Calculated properties

Al4Co4NbTaTi2 (space group Cm), (001) biaxial strain, ε = +1.5%; r²SCAN; D(E) averaged from about 0.4 eV below to about 0.4 eV above EF: 0.691 states/eV per atom; strain energy: 5.328 meV atom⁻¹; mean in-plane stress σ∥ (positive = tensile): 4.003 GPa
AsIn3Sb2 (space group P-3m1), ordered, space group P3m1, 17% unlike pairs; r²SCAN (remark: doubtful: a label or description may not fit the structure that was computed); D(E) averaged from about 0.4 eV below to about 0.4 eV above EF: 0.497 states/eV per atom; energy relative to the P-3m1 ordering with 33% unlike pairs: -1.047 meV atom⁻¹
B3Cr5 (space group I4/mcm), (001) biaxial strain, ε = +1.5%; LDA; D(E) averaged from about 0.4 eV below to about 0.4 eV above EF: 0.837 states/eV per atom
HfSe2SnTe2 (space group Pm), (001) biaxial strain, ε = -1%; rev-vdW-DF2; D(E) averaged from about 0.4 eV below to about 0.4 eV above EF: 0.345 states/eV per atom; strain energy: 1.738 meV atom⁻¹; mean in-plane stress σ∥ (positive = tensile): -0.944 GPa
Ge6HfNi6 (space group P6/mmm), (0001) biaxial strain, ε = +1.5%; HSE12s+SOC; D(E) averaged from about 0.4 eV below to about 0.4 eV above EF: 0.405 states/eV per atom
AlAuBa (space group Pnma); WC; D(E) averaged from about 0.4 eV below to about 0.4 eV above EF: 0.589 states/eV per atom
Sr2Fe2O5 (space group Pbcm); SOGGA11; D(E) averaged from about 0.4 eV below to about 0.4 eV above EF: 0.491 states/eV per atom; DOS spin polarization near EF: -34.13 %; maximum atom-resolved spin moment: 3.733 μB [lab value: Sr2Fe2O5 (Pnma): ordered moment = 4.5 μB (for Fe, 77 K)]
Ti6ZnSn (space group P4/mmm), -3% uniaxial strain along [001], other dimensions held; vdW-DF3-opt1; D(E) averaged from about 0.4 eV below to about 0.4 eV above EF: 1.302 states/eV per atom
Cu2GeS4Zn (space group Ama2); r²SCAN; D(E) averaged from about 0.4 eV below to about 0.4 eV above EF: 0.315 states/eV per atom
CuPt (space group Pmma); optB88-vdW; D(E) averaged from about 0.4 eV below to about 0.4 eV above EF: 0.984 states/eV per atom
Zr4Ti4CdAg3 (space group I4mm), on the lattice of Zr4Ti4CuAg3; r²SCAN; D(E) averaged from about 0.4 eV below to about 0.4 eV above EF: 0.787 states/eV per atom
MnPd11 (space group Immm), ferromagnetic; r²SCAN; D(E) averaged from about 0.4 eV below to about 0.4 eV above EF: 1.123 states/eV per atom; DOS spin polarization near EF: -20.08 %; maximum atom-resolved spin moment: 4.121 μB
Ni3Pt7 (space group C2/m), treated as non-magnetic; r²SCAN; D(E) averaged from about 0.4 eV below to about 0.4 eV above EF: 1.668 states/eV per atom; relative energy E_rel (FM-initialized state taken as zero): 158.4 meV per Ni atom
IrO4Ru (space group Pmn21), (001) biaxial strain, ε = -1.2%; LDA (remark: doubtful: the average over energy may be far from the value at the Fermi level itself, and can even change the other way); D(E) averaged from about 0.4 eV below to about 0.4 eV above EF: 0.561 states/eV per atom
Ir2Mo5VZr4 (space group Amm2); MS1; D(E) averaged from about 0.4 eV below to about 0.4 eV above EF: 0.783 states/eV per atom
CoHf2In (space group P4/mmm), treated as non-magnetic; HISS; D(E) averaged from about 0.4 eV below to about 0.4 eV above EF: 0.577 states/eV per atom
O8Pt3 (space group R-3); r²SCAN; D(E) averaged from about 0.4 eV below to about 0.4 eV above EF: 0.604 states/eV per atom
C2GaTa3 (space group P63/mmc); SCAN; D(E) averaged from about 0.4 eV below to about 0.4 eV above EF: 0.207 states/eV per atom
Ga3PdSr2 (space group Fmmm); r²SCAN; D(E) averaged from about 0.4 eV below to about 0.4 eV above EF: 0.594 states/eV per atom; structural energy difference relative to the P-6m2 form: 27.50 meV atom⁻¹
BaSr2RuSb2O6 (space group P3m1), +3% biaxial strain in the (0001) plane; PBEsol; D(E) averaged from about 0.4 eV below to about 0.4 eV above EF: 0.398 states/eV per atom; strain energy: 16.49 meV atom⁻¹; mean in-plane stress σ∥ (positive = tensile): 5.463 GPa
Ag3Ba2In3SrY3 (space group Imm2); BLYP; D(E) averaged from about 0.4 eV below to about 0.4 eV above EF: 0.730 states/eV per atom
C4Ge3Si5Sn2 (space group R3m), at 1 GPa; rev-vdW-DF2; D(E) averaged from about 0.4 eV below to about 0.4 eV above EF: 0.202 states/eV per atom
CaRhAs (space group P213), at 2 GPa; SCAN+rVV10; D(E) averaged from about 0.4 eV below to about 0.4 eV above EF: 0.290 states/eV per atom
TiNbPt10 (space group C2/m); BEEF-vdW; D(E) averaged from about 0.4 eV below to about 0.4 eV above EF: 0.817 states/eV per atom
Ag2Au9Cu (space group Cmmm), at 16 GPa; HISS; D(E) averaged from about 0.4 eV below to about 0.4 eV above EF: 0.201 states/eV per atom
W4Cr9 (space group R-3m), -2.4% biaxial strain in the (0001) plane, other dimensions held; rVV10; D(E) averaged from about 0.4 eV below to about 0.4 eV above EF: 1.078 states/eV per atom
Ba5Hf4Te13 (space group I4/mmm); r²SCAN; D(E) averaged from about 0.4 eV below to about 0.4 eV above EF: 0.144 states/eV per atom
HfW4Se5Te5 (space group P3m1); rev-vdW-DF2; D(E) averaged from about 0.4 eV below to about 0.4 eV above EF: 0.503 states/eV per atom
Mo2NbO8V (space group P2/m), (100)-plane biaxial strain: +1%, cell clamped out of plane; r²SCAN; D(E) averaged from about 0.4 eV below to about 0.4 eV above EF: 0.596 states/eV per atom; strain energy: 3.236 meV atom⁻¹; mean in-plane stress σ∥ (positive = tensile): 5.187 GPa
NbGe7C8 (space group P3m1), on the lattice of NbSi7C8; PBEsol; D(E) averaged from about 0.4 eV below to about 0.4 eV above EF: 0.119 states/eV per atom
TaNb2MoS8 (space group Pmm2); HSE06+D3(BJ); D(E) averaged from about 0.4 eV below to about 0.4 eV above EF: 0.371 states/eV per atom
Ag2AlBaMg (space group C2); PBEsol; D(E) averaged from about 0.4 eV below to about 0.4 eV above EF: 0.587 states/eV per atom; ΔE relative to the I-4m2 configuration: -0.148 meV atom⁻¹